Computed values

Formula & Symmetry & Theory & Main EELS peak energy (TDDFT) [eV] \\
\hline
Sr2HoMoO6 & P21/c & time-dependent r2SCAN & 31.1 \\
ordered Hf0.5Ti0.5C & R-3m & time-dependent r2SCAN & 23.0 \\
Ba3CaIr2O9 & P-3m1 & time-dependent r2SCAN & 27.5 \\
rock-salt SrO & Fm-3m & time-dependent r2SCAN & 32.3 \\